Q: What does r2SCAN give for a (010) slab of Cs₂AgVS₄ (Fddd, #70) (7.0 Å thick film)?
A: The electron affinity (EA) is 2.90 eV.

Task: estimate the r2SCAN result for a (100) slab of BaSrSi (Pnma, #62) (4.2 Å thick film).
Answer: electron affinity (EA) 1.84 eV

Task: estimate the HSE06 result for a (100) slab of orthorhombic antiperovskite Sr₃SiO (10.6 Å thick film).
Answer: electron affinity (EA) 1.53 eV

Q: What does PBEsol give for the (010) surface of Ge3Si (Pmc21) (20.6 Å film, hydrogen-capped)?
A: The electron affinity (EA) is 3.82 eV.

Task: estimate the HSE06+D3 result for a freestanding sheet of ScTeI (Pmmn, #59) (2 layers thick).
Answer: electron affinity (EA) 4.10 eV

Q: What does LDA give for a (100) slab of GaAlN₂ (Pca2₁, #29) (10.9 Å thick film)?
A: The electron affinity (EA) is 3.76 eV.

Q: What does MGGAC give for a (001) slab of Al₂V₂O₇ (C2/c, #15) (4.8 Å thick film)?
A: The electron affinity (EA) is 4.70 eV.

Q: What does HSE06 give for a (101) slab of SnGeSe₄ (P-42c, #112) (10.1 Å thick film)?
A: The electron affinity (EA) is 4.29 eV.

Q: What does PBEsol give for the Ti(Hf) defect in a sheet of HfS₂ (hafnium disulfide) (Ti doping level: 6.25%)?
A: The electron affinity (EA) is 5.35 eV.

Q: What does SOGGA give for the P(N) defect in a sheet of HfNAt (1-in-8 replacement) (remark: doubtful)?
A: The electron affinity (EA) is 4.02 eV.

Task: estimate the PBEsol result for the (100) surface of Cs2CaClI3 (Immm) (10.7 Å film).
Answer: electron affinity (EA) 1.66 eV

Q: What does vdW-DF2 give for the (11-20) surface of NaF3 (R-3m) (5.6 Å film)?
A: The electron affinity (EA) is 6.71 eV.